Calculations on cubic Mg13Ni12Al4 in No. 217 with DFT (PBE) yield an a-axis length of 9.553 Å.
Calculations on a 2D form of InGaS2 (lattice fixed to that of InGaSe2) with HSE06@PBE (remark: doubtful) yield a valence band maximum below the vacuum level of 6.7 eV.
With vdW-DF-cx, we obtain for monoclinic ZrTaGe2Si2 in No. 5 a N(E) within ~0.2 eV of EF of 0.271 states/eV per atom.
With DFT (r2SCAN), we obtain for rhombohedral LaFeSe3 in No. 160 a largest single-site spin moment (m_max) of 3.356 Bohr magnetons.
With DFT (r2SCAN), we obtain for vacancy-ordered double perovskite Cs2SnCl6 ((001)-plane biaxial strain: -1.5%) a strain energy of 1.265 meV atom⁻¹ and a mean in-plane stress σ∥ (positive = tensile) of -0.327 GPa.
Calculations on cubic V4Ni4PbSi3 in No. 215 with MACE-MPA-0 (machine-learned potential) (remark: without LO-TO splitting) yield a highest-frequency Γ mode without LO–TO splitting of 322 1/cm.
Calculations on cubic MnGa4 in No. 229 with MACE-MPA-0 (machine-learned potential) yield a volume per atom of 18 Å3/atom.
With WC, we obtain for 2H-BaMnO3 in No. 194 (without spin polarization) (remark: doubtful: it includes the strain energy of another functional's geometry) an energy relative to the FM-initialized state of 495.6 meV per Mn atom.